| formula | functional | remark | E$_{c}$ − E$_{F}$ at the interface [eV] | E$_{F}$ − E$_{v}$ at the interface [eV] |
|---|---|---|---|---|
| orthorhombic Cu$_{2}$SnTe$_{3}$(010) deposited on high-temperature BaSiO$_{3}$(001) | r²SCAN+rVV10 with HSE06 band edges | this method failed a lab check: a barrier's change between two metals on one substrate | 3.15 | 3.31 |
| body-centered cubic Nb(110) deposited on rhombohedral NdAlO$_{3}$(10$\bar{1}$4) | r²SCAN+rVV10 with HSE06 band edges | this method failed a lab check: a barrier's change between two metals on one substrate; 4f levels left out | 1.40 | 4.28 |
| Pm-3m NbRh3(110) on Ia-3 Y2O3(110) | r²SCAN+rVV10 with HSE06 band edges | this method failed a lab check: a barrier's change between two metals on one substrate | 1.55 | 4.13 |
| fcc Cu(100) deposited on cubic BaTe(100) | r²SCAN+rVV10 with HSE06 band edges | this method failed a lab check: a barrier's change between two metals on one substrate | 0.316 | 1.73 |
| Fm-3m Ag(110) on F-43m ZnTe(110), fit 2 | r²SCAN+rVV10 with HSE06 band edges | this method failed a lab check: a barrier's change between two metals on one substrate | 1.18 | 0.852 |
| I41md NbAs(103) on R-3c LaAlO3(11-20) | r²SCAN+rVV10 with HSE06 band edges | this method failed a lab check: a barrier's change between two metals on one substrate | 1.70 | 3.54 |
| Fm-3m Ag(100) on Cmce KO(010) | r²SCAN+rVV10 with HSE06 band edges | this method failed a lab check: a barrier's change between two metals on one substrate | 2.96 | 1.27 |
| rhombohedral NiS(10$\bar{1}$1) deposited on anosovite-type Ta$_{3}$N$_{5}$(110) | r²SCAN+rVV10 with HSE06 band edges | this method failed a lab check: a barrier's change between two metals on one substrate | 0.473 | 1.76 |